r2SCAN+rVV10 run on Si32C16O48H32 supercell representing OSG (SiCOH) with one CH2 bridge per three oxygen bridges, reaction Si-C + H2S → Si-SH + H-C of one molecule with one Si-C bond, initial state with the molecule next to the bond, one site chosen for a low-lying TS, bond length 1.85 Å, attacked Si neighbors: 2 O + 2 C, leaving C neighbors: 2 H + 2 Si, angles to the bond: 106°, 111°, 114° (remark: the glass is a bond-switching model) finished: interatomic distance from the attacked Si center to the leaving-group C = 1.85 Å, distance of the molecule's sulfur atom from the attacked silicon atom = 3.84 Å, S(molecule)–H(transferred) distance = 1.35 Å, separation between the departing carbon and the hydrogen being transferred = 3.16 Å